r²SCAN shifted to the HSE06 gap+SOC run on Sr4BiO(PO4)3 (space group P21/m) finished: refractive index at 589 nm for light polarized along b = 1.77, refractive index n at 24° from [100] (λ = 589 nm) = 1.78, refractive index n for 589 nm light polarised at 54° to the c axis = 1.81
DFT (r2SCAN) run on MoV2 (space group I4/mmm) (remark: elastically unstable) finished: C11 = 324 GPa, C12 = 158 GPa, C13 = 158 GPa, C33 = 335 GPa, C44 = -4.3 GPa, C66 = 1.2 GPa
r²SCAN+rVV10 run on GaCd2AgSe2S2 (space group Pm) finished: Ag 4d PDOS per atom integrated over occupied states = 9.8, centre of gravity of the occupied Ag 4d states with respect to the Fermi energy = -3.52 eV, Cd 4d PDOS per atom integrated over occupied states = 10, centre of gravity of the occupied Cd 4d states with respect to the Fermi energy = -8.97 eV, Ga 4s PDOS per atom integrated over occupied states = 1.0, centre of gravity of the occupied Ga 4s states with respect to the Fermi energy = -8.49 eV
DFT (r2SCAN) run on Cu5SrGe2 (space group Immm) finished: plasma frequency = 5.28 eV, Fermi velocity v_F (rms) = 6.87 ×10⁵ m/s, interconnect figure of merit ρλ = 12.8 ×10⁻¹⁶ Ω m², lowest free-carrier plasma energy = 4.74 eV, largest principal value of ω_p = 5.56 eV, ρλ along the most favorable axis = 11.7 ×10⁻¹⁶ Ω m²
DFT (r2SCAN) run on Ga3Sc5Y (space group P63/mcm) (remark: metallic, and in good metals electrons carry most of the heat) finished: Pugh ratio (K/G) = 1.65, longitudinal elastic wave velocity (v_l) = 5.37 km s⁻¹, transverse elastic wave velocity v_t = 3.11 km s⁻¹, mean sound velocity v_m = 3.45 km s⁻¹, Θ_D = 371 K, minimal lattice thermal conductivity (k_min) = 0.84 W/mK
DFT (r2SCAN) run on Sr2Pd4P3 (space group I-4m2) finished: Im ε_inter at ħω = 0.5 eV = 22, Im ε_inter at ħω = 0.75 eV = 28, Im ε_inter at ħω = 1 eV = 25, Im ε_inter at ħω = 1.25 eV = 16, Im ε_inter at ħω = 1.5 eV = 16, Im ε_inter at ħω = 2 eV = 13
r²SCAN+rVV10 run on PdY2Sb2 (space group P63mc) finished: avg. Bader vol. (Y) = 16.4 Å^3, avg. Bader vol. (Pd) = 22.2 Å^3, avg. Bader vol. (Sb) = 35.5 Å^3
DFT (r2SCAN) run on Ga2VTi3N2 (space group P3m1) (remark: metallic, and in good metals electrons carry most of the heat) finished: Pugh ratio (K/G) = 1.39, longitudinal elastic wave velocity (v_l) = 7.48 km s⁻¹, transverse elastic wave velocity v_t = 4.53 km s⁻¹, mean sound velocity v_m = 5.01 km s⁻¹, Θ_D = 641 K, minimal lattice thermal conductivity (k_min) = 1.7 W/mK
DFT (r2SCAN) run on LaAg3Ga2 (space group C2/m) finished: Ga 4s PDOS per atom integrated over occupied states = 1.3, centre of gravity of the occupied Ga 4s states with respect to the Fermi energy = -6.51 eV, Ga 4p PDOS per atom integrated over occupied states = 2.5, centre of gravity of the occupied Ga 4p states with respect to the Fermi energy = -2.41 eV
DFT (r2SCAN) run on TaCr2B6 (space group P6/mmm) finished: Ta 5d PDOS per atom integrated over occupied states = 3.9, centre of gravity of the occupied Ta 5d states with respect to the Fermi energy = -4.87 eV, Cr 3d PDOS per atom integrated over occupied states = 5.0, centre of gravity of the occupied Cr 3d states with respect to the Fermi energy = -2.91 eV, B 2p PDOS per atom integrated over occupied states = 2.6, centre of gravity of the occupied B 2p states with respect to the Fermi energy = -6.14 eV
DFT (r2SCAN) run on ordered Ta0.75Nb0.25Mn (space group Pmmm) finished: reflectance at a wavelength of 450 nm = 62 %, reflectance at a wavelength of 550 nm = 61 %, reflectance at a wavelength of 633 nm = 59 %, reflectance at a wavelength of 650 nm = 59 %
DFT (r2SCAN) run on Sc3Rh2Cu (space group P4/mmm) finished: K_0 = 127 GPa
r²SCAN+rVV10 shifted to the HSE06 gap run on Ag3HBr4 (space group P21) finished: refractive index n at 9° from [100] (λ = 589 nm) = 2.11, refractive index at 589 nm for light polarized along b = 2.21, refractive index at 589 nm nearly normal to the ab plane = 2.24
r²SCAN+rVV10 run on ScLa2Sb2 (space group P4/mbm) finished: total magnetic moment per atom = 0.1 μB/atom
DFT (r2SCAN) run on Y3Si6N11 (space group P4bm) finished: E(VB) − E(VB−1) = 0.07 eV
r²SCAN+rVV10 run on In2ScSe4 (space group R-3m) finished: 400–700 nm absorption cross section per volume of a sphere in water in the small-particle limit = 3.8 μm²/μm³, 700–1350 nm absorption cross section per volume of a sphere in water in the small-particle limit = 7.3 μm²/μm³
r²SCAN+U shifted to the HSE06 gap run on CrPbAsO6 (space group P312) finished: calculated absorption threshold measured from the band-gap energy = 0.05 eV, photon energy hν at the 10 per micron onset of direct absorption = 1.49 eV, absorption coefficient at 589 nm from direct transitions = 30 per μm, ideal solar cell efficiency for a 0.5 μm thick absorber with direct absorption only = 29.7 %
r²SCAN+rVV10 run on Cd2NaCl5 (space group Cmcm) finished: Cd 4d PDOS per atom integrated over occupied states = 10, mean energy of the filled cadmium 4d states measured from the valence band edge = -6.80 eV, Cl 3p PDOS per atom integrated over occupied states = 5.7, mean energy of the filled chlorine 3p states measured from the valence band edge = -1.61 eV
DFT (r2SCAN) run on BeEuSm2O5 (space group P21/c) finished: Pugh ratio (K/G) = 1.91, longitudinal elastic wave velocity (v_l) = 5.66 km s⁻¹, transverse elastic wave velocity v_t = 3.15 km s⁻¹, mean sound velocity v_m = 3.50 km s⁻¹, Θ_D = 452 K, minimal lattice thermal conductivity (k_min) = 1.3 W/mK
DFT (r2SCAN) run on MnFeSn4 (space group I422) finished: avg. Bader charge (Mn) = 0.28 e, avg. Bader charge (Fe) = -0.03 e, avg. Bader charge (Sn) = -0.06 e
DFT (r2SCAN) run on Tl3Ac2Ba (space group P4/mmm) finished: 400–700 nm absorption cross section per volume of a sphere in water in the small-particle limit = 24 μm²/μm³, 700–1350 nm absorption cross section per volume of a sphere in water in the small-particle limit = 4.5 μm²/μm³
DFT (r2SCAN) run on IrMnCrTi (space group F-43m) finished: real relative permittivity (n² − k²) at 633 nm = 12, dielectric loss factor ε″ at 633 nm wavelength = 31
DFT (r2SCAN) run on NiCoW2P4 (space group P-3m1) finished: atomic volume = 13 Å3/atom
DFT (r2SCAN) run on ZrHfSc3 (space group C2/m) finished: spectral extent of optical hyperbolicity = 0.00 eV, interband ε_2 averaged over 800–2500 nm = 35
hybrid DFT (HSE06) run on Cu10Fe2Sb4S13 (space group I-42m) finished: calculated direct band gap = 1.49 eV
DFT (r2SCAN) run on ordered LaCu2Ga0.5Al0.5 (space group P-3m1) finished: reflectance at a wavelength of 450 nm = 47 %, reflectance at a wavelength of 550 nm = 58 %, reflectance at a wavelength of 633 nm = 61 %, reflectance at a wavelength of 650 nm = 62 %
hybrid DFT (HSE06) run on Mo6Mg4Ag3O24 (space group P-1) finished: calculated E_gap = 0.0 eV
DFT (r2SCAN) run on Mg3Ag3AuZn2 (space group P-62m) finished: Ag 4d partial density of states at the Fermi level per eV per Ag atom = 0.032, Au 5d partial density of states at the Fermi level per eV per Au atom = 0.031, Zn 3d partial density of states at the Fermi level per eV per Zn atom = 0.003
DFT (r2SCAN) run on Cu2BaF6 (space group P21/m) finished: shear modulus μ = 20.6 GPa, Young's modulus (Y) = 54.4 GPa, transverse contraction ratio = 0.32, volumetric mass density = 4.75 g/cc, B = 49.5 GPa, universal anisotropic index = 0.64
r²SCAN+U run on CuCs2F4 (space group Cmce) finished: total magnetic moment per atom = 0.1 μB/atom
DFT (r2SCAN) run on VMnTlS3 (space group Cmcm) finished: asymptotic Curie temperature = -623 K
r²SCAN+rVV10 run on CsCl4 (space group P21/c) finished: nearest-neighbour Cl–Cl distance = 2.10 Å, nearest-neighbour Cs–Cl distance = 3.41 Å